- ordered Hf<sub>0.5</sub>Zr<sub>0.5</sub>O<sub>2</sub> [P-1], Pd at the Hf position (PdHf), an ordered alloy: r2SCAN with HSE06 band edges (remark: a charge may not be stable; such peaks were too low in GaN) emission maximum assuming radiative electron capture by a center of charge -1 1.00 eV
- tetragonal TiBaO<sub>3</sub>, Mn in an interstitial position (Mn<sub>i</sub>): r2SCAN with HSE06 band edges (remark: the perfect host is probably unstable at 0 K; a lower state may be missing; such peaks were too low in GaN) free-to-bound emission peak (radiative hole capture, initial q = +2) 2.33 eV
- rutile GeO<sub>2</sub>, Ba at the Ge position (BaGe): r2SCAN with HSE06 band edges (remark: such peaks were too low in GaN) emission maximum assuming radiative electron capture by a center of charge 0 1.31 eV
- WO<sub>3</sub> [P2<sub>1</sub>/c], Mn at the W position (MnW): r2SCAN with HSE06 band edges (remark: such peaks were too low in GaN; this method missed its lab check on levels) emission maximum assuming radiative electron capture by a center of charge -1 0.72 eV
- ordered ZnSe<sub>0.25</sub>S<sub>0.75</sub> [P-43m], vanadium at the Zn position, an ordered alloy: r2SCAN with HSE06 band edges (remark: such peaks were too low in GaN; this method missed its lab check on levels) free-to-bound emission peak (radiative hole capture, initial q = 0) 1.30 eV
- monoclinic HfO<sub>2</sub>, Fe at the Hf position (FeHf): r2SCAN with HSE06 band edges (remark: such peaks were too low in GaN; this method missed its lab check on levels) free-to-bound emission peak (radiative hole capture, initial q = -2) 2.92 eV
- ordered Mg<sub>0.25</sub>Zn<sub>0.75</sub>Se [P-43m], Hf at the Mg position (HfMg), an ordered alloy: r2SCAN with HSE06 band edges + a polaron self-interaction correction (remark: such peaks were too low in GaN) free-to-bound emission peak (radiative hole capture, initial q = +1) 1.48 eV
- cubic BAs, Pt at the B position (PtB): r2SCAN with HSE06 band edges (remark: such peaks were too low in GaN) emission maximum assuming radiative electron capture by a center of charge +1 1.07 eV
- TiZrPb<sub>2</sub>O<sub>6</sub> [R3m], Re at the Ti position (ReTi): r2SCAN with HSE06 band edges (remark: a charge may not be stable; such peaks were too low in GaN) free-to-bound emission peak (radiative hole capture, initial q = +1) 1.19 eV